Calculated properties

* HfSnO4 in C2/m, (100) surface, 10.5 Å film: MACE-MPA-0 (machine-learned potential) surface energy 1.26 J/m²
* α-hafnium(0001) surface, slab thickness = 17.7 Å: DFT (PBE) surface energy 1.72 J/m²
* WMo in Cmmm, (100) surface, 11.0 Å film: EAM (force field) surface energy 2.77 J/m²
* Lu2YN3 in Immm, (010) surface, 7.2 Å film: PET-MAD-S 1.6+D3(BJ) (machine-learned potential) surface energy 1.63 J/m²
* hexagonal SrIn2(10-10) surface in P63/mmc, slab thickness = 8.7 Å: RPBE+D3 (remark: doubtful: it includes the strain energy of another functional's geometry) surface energy 1.00 J/m²
* orthorhombic WMo2(100) surface in Fmmm, slab thickness = 6.3 Å: DFT (r2SCAN) (remark: doubtful: it includes the strain energy of another functional's geometry) surface energy 3.73 J/m²
* hexagonal MoPb2(0001) surface in P6222, slab thickness = 12.6 Å: MACE-MPA-0 (machine-learned potential) surface energy 0.44 J/m²
* orthorhombic silver metagermanate(100) surface in Pmmn, slab thickness = 7.6 Å: PET-OMAD-S (machine-learned potential) surface energy 0.66 J/m²
* LuNbO4 in I41/amd, (110) surface, 7.6 Å film: DFT (PBEsol) surface energy 0.83 J/m²
* rhombohedral HgZnSeTe(11-20) surface in R3m, slab thickness = 4.3 Å: DFT (r2SCAN) surface energy 0.20 J/m²
* monoclinic ScAlN2(010) surface in Cm, slab thickness = 10.1 Å: DFT (r2SCAN) surface energy 1.80 J/m²
* W3MoSi8 in Cmmm, (010) surface, 7.9 Å film: DFT (r2SCAN) surface energy 2.56 J/m²
* CrFe2Al in Fm-3m, (110) surface, 5.9 Å film: DFT (PBE) (remark: doubtful: it includes the strain energy of another functional's geometry) surface energy 2.43 J/m²
* rutile SnO2 in P42/mnm, (001) surface, 4.8 Å film: SevenNet-l3i5 (machine-learned potential) surface energy 1.91 J/m²
* tetragonal CaCo2As2(100) surface in I4/mmm, slab thickness = 8.0 Å: DFT (PBE) surface energy 1.04 J/m²
* matlockite-type lanthanum oxychloride(100) surface, slab thickness = 4.1 Å: DFT (PBE) (remark: doubtful: it includes the strain energy of another functional's geometry) surface energy 0.51 J/m²